With harmonic transition-state theory on rev-vdW-DF2, we obtain for the loss of one F atom from adsorbed Al(CH3)2ClF to the Al/Ru-terminated RuAl(110) surface, leaving Al(CH3)2Cl* and F* (remark: this method missed its lab check on barriers; an adsorbate has partly split; only an estimate, as no saddle converged) a log10(k_f/s⁻¹) at 200 °C of 4.8, a log10(k_f/s⁻¹) at 300 °C of 6.4 and a log10(k_f/s⁻¹) at 400 °C of 7.5. With harmonic transition-state theory on rev-vdW-DF2, we obtain for the elementary step HCOOH* → HCO* + OH* over Mo(110) in the presence of 1.8 preadsorbed CH2CHCHCH2 species per nm² (1.12 nm² of surface per periodic cell) (remark: this method missed its lab check on clean surfaces' barriers; the layer has a lower arrangement that the search missed) a log10(k_f/s⁻¹) at 200 °C of 11.6, a log10(k_f/s⁻¹) at 300 °C of 11.9, a log10(k_f/s⁻¹) at 400 °C of 12.2 and a log10(k_rev/s⁻¹) at 300 °C, per site at unit coverages of -2.1. Calculations on the reaction AlCl3* → AlCl2* + Cl* on Al-terminated Al3Ti(110) precovered with 3.6 N(CH3)2 per nm² (1.4 nm² of surface per periodic cell) with harmonic transition-state theory on RPBE//rev-vdW-DF2 (remark: the barrier may be too high, as the path starts above the reactants' lowest state; may be too fast, as any rise to the separated fragments isn't counted) yield a log10(k_f/s⁻¹) at 200 °C of -0.2, a log10(k_f/s⁻¹) at 300 °C of 2.1, a log10(k_f/s⁻¹) at 400 °C of 3.8 and a log10(s_r) at 300 °C, with s_r the reactive sticking coefficient without blocking by the layer of -15.4. With harmonic transition-state theory on rev-vdW-DF2, we obtain for the reaction Ir(CH2CHCHCH2)(Cp)* → Ir(CH2CHCHCH2)* + (Cp)* on Ir(211) precovered with 5.5 H per nm² (1.82 nm² of surface per periodic cell) (remark: this method missed its lab check on clean surfaces' barriers; the barrier may be far too high, as the path may not begin at the reactant's lowest pose; DFT didn't follow the whole path; may be too fast, as any rise to the separated fragments isn't counted) a log10(k_f/s⁻¹) at 200 °C of -2.7, a log10(k_f/s⁻¹) at 300 °C of -0.1, a log10(k_f/s⁻¹) at 400 °C of 1.7 and a log10(s_r) at 300 °C, with s_r the reactive sticking coefficient without blocking by the layer of 0.0. With harmonic transition-state theory on r2SCAN+rVV10//rev-vdW-DF2, we obtain for scission of chemisorbed SiI into I and Si adatoms on Si-terminated Mo5Si3(110) (remark: the same calculation in rev-vdW-DF2 missed its lab check on barriers; an earlier saddle may be higher) a log10(k_f/s⁻¹) at 200 °C of 10.9, a log10(k_f/s⁻¹) at 300 °C of 11.2, a log10(k_f/s⁻¹) at 400 °C of 11.4 and a log10(k_rev/s⁻¹) at 300 °C, per site at unit coverages of 7.7. With harmonic transition-state theory on rev-vdW-DF2, we obtain for Al(C2H5)2Cl(a) → Al(C2H5)2(a) + Cl(a) on the Al-terminated (100) face of NiAl (remark: this method missed its lab check on barriers) a log10(k_f/s⁻¹) at 200 °C of 11.2, a log10(k_f/s⁻¹) at 300 °C of 11.5, a log10(k_f/s⁻¹) at 400 °C of 11.6, a log10(k_rev/s⁻¹) at 300 °C, per site at unit coverages of 8.8 and a base-10 logarithm of the reactive sticking coefficient at 300 °C of 0.0. With harmonic transition-state theory on optB88-vdW//rev-vdW-DF2, we obtain for the SiHCl3* → SiHCl2* + Cl* step on a NiSi(111) slab with Ni/Si termination and 1.3 iPr-amd per nm² already adsorbed (1.54 nm² cell, iPr-amd: N,N'-diisopropylacetamidinate) (remark: the same calculation in rev-vdW-DF2 missed its lab check on clean surfaces' barriers; a lower path, on which other bonds change too, may exist) a log10(k_f/s⁻¹) at 200 °C of 0.6, a log10(k_f/s⁻¹) at 300 °C of 2.7, a log10(k_f/s⁻¹) at 400 °C of 4.2, a log10(k_rev/s⁻¹) at 300 °C, per site at unit coverages of -8.0 and a log10(s_r) at 300 °C, with s_r the reactive sticking coefficient without blocking by the layer of -8.0. With harmonic transition-state theory on optB88-vdW//rev-vdW-DF2, we obtain for the step H2O* + F* → HF* + OH* on the η2-CuAl(001) surface terminated by Al/Cu (setting b < c < a) (remark: the same calculation in rev-vdW-DF2 missed its lab check on barriers; a lower minimum lies just before the saddle) a log10 of the site-normalized forward rate constant in s⁻¹ at unit coverages, 200 °C of 2.7, a log10 of the site-normalized forward rate constant in s⁻¹ at unit coverages, 300 °C of 4.7 and a log10 of the site-normalized forward rate constant in s⁻¹ at unit coverages, 400 °C of 6.1.